First-principles data

Ge3Si (P-1), neutral Ge vacancy (next to 2 Ge and 2 Si), 32-atom cell, Si-rich by rev-vdW-DF2 (remark: doubtful: it includes the strain energy of another functional's geometry) => formation enthalpy 2.55 eV
hexagonal InGaO3, neutral In monovacancy, 30-atom cell, chemical potentials of the pure elements by DFT (PBEsol) => formation enthalpy 9.12 eV
PtInAl (F-43m), neutral Al antisite on the Pt site, 24-atom cell, chemical potentials of the pure elements by MACE-MPA-0 (machine-learned potential) => formation enthalpy 1.95 eV
Cd2HgS2Se (P3m1), neutral Cd antisite on the Hg site, 24-atom cell, chemical potentials of the pure elements by SevenNet-0 (machine-learned potential) => formation enthalpy -1.01 eV
CuGeAs (F-43m), neutral Cu monovacancy, 24-atom cell, chemical potentials of the pure elements by DFT-LDA => formation enthalpy 0.35 eV
NbWSe3Te (P3m1), neutral Cu interstitial, 24-atom cell, chemical potentials of the pure elements by DFT (PBE) (remark: doubtful: it includes the strain energy of another functional's geometry) => formation enthalpy 0.73 eV
InAlN2 (P3m1), neutral native N interstitial, 36-atom cell, chemical potentials of the pure elements by DFT (PBEsol) => formation enthalpy 2.89 eV
α-AlF3, neutral Al monovacancy, supercell size: 32 atoms, chemical potential limit: F-rich by r²SCAN+rVV10 (remark: doubtful: it includes the strain energy of another functional's geometry) => formation enthalpy 4.15 eV
W3MoS5Se3 (Cm), neutral S vacancy (site 3 of 5), 24-atom cell, from the pure elements by PET-OMat-S+D3(BJ) (machine-learned potential) => formation enthalpy 3.65 eV
TaSiC2 (P63mc), neutral Si interstitial, 32-atom cell, from the pure elements by PET-OMAD-S (machine-learned potential) => formation enthalpy 1.71 eV
Hf3ZrO8 (Amm2), neutral O monovacancy (site 1 of 6), 24-atom cell, chemical potentials of the pure elements by DFT (PBEsol) (remark: doubtful: it includes the strain energy of another functional's geometry) => formation enthalpy 6.46 eV
GeSb2SeTe3, neutral Te antisite on the Se site in a sheet, 28-atom cell, chemical potentials of the pure elements by DFT (PBE) (remark: doubtful: it includes the strain energy of another functional's geometry) => formation enthalpy 0.24 eV
KCl (Immm), neutral Cl monovacancy, Cl-rich chemical potentials, 32 atoms per supercell, biaxial ε∥ = -1% in (110) by SevenNet-0 (machine-learned potential) => formation enthalpy 2.69 eV
GaAlO3 (P1), neutral O monovacancy (site 2 of 6), 30-atom cell, chemical potentials of the pure elements by DFT (PBE) => formation enthalpy 6.27 eV
YAg4In (F-43m), neutral In antisite on the Ag site, 24-atom cell, chemical potentials of the pure elements by DFT-LDA (remark: doubtful) => formation enthalpy 0.65 eV
WTi7N8 (P-3m1), neutral Ti monovacancy (site 1 of 3), 32-atom cell, chemical potentials of the pure elements by RPBE (remark: doubtful: it includes the strain energy of another functional's geometry) => formation enthalpy 2.52 eV
In3GaAl2Sb6 (P3m1), neutral In monovacancy (site 1 of 3), 36-atom cell, chemical potentials of the pure elements by SevenNet-l3i5 (machine-learned potential) => formation enthalpy 0.96 eV
Nb4Co4Sn3Pb (P-43m), neutral Nb vacancy (site 1 of 2), 24-atom cell, from the pure elements by MACE-MPA-0 (machine-learned potential) => formation enthalpy 2.98 eV
Sc3InN4 (Cmmm), neutral N monovacancy (next to 1 In and 5 Sc), 32-atom cell, chemical potentials of the pure elements by DFT (PBEsol) => formation enthalpy 3.16 eV
In3NAs2 (P3m1), neutral In monovacancy (next to 4 As), 24-atom cell, chemical potentials of the pure elements by DFT (PBE) (remark: doubtful: it includes the strain energy of another functional's geometry) => formation enthalpy 0.72 eV
Sc4SnO8 (C2/m), neutral O vacancy (next to 1 Sc and 2 Sn), 26-atom cell, from the pure elements by r2SCAN meta-GGA (remark: doubtful: it includes the strain energy of another functional's geometry) => formation enthalpy 5.16 eV
rhombohedral Sb (R-3m), neutral O interstitial, 32-atom cell, chemical potentials of the pure elements by DFT (PBEsol) => formation enthalpy -0.90 eV
Te (Pm-3m), neutral Te vacancy, 32-atom cell, from the pure elements by DFT (PBEsol) => formation enthalpy 0.42 eV [observed: Te (P3121): vacancy formation energy 0.8 eV (single crystal, approximate, from quenched-in acceptor concentration attributed to vacancies, quenching)]
CoPdTe4 (P2/m), neutral Pd antisite on the Co site, (001) biaxial strain ε = -1.6% ({10-10} in hexagonal indices), 24-atom cell, elemental reference states by DFT-LDA => formation enthalpy -0.22 eV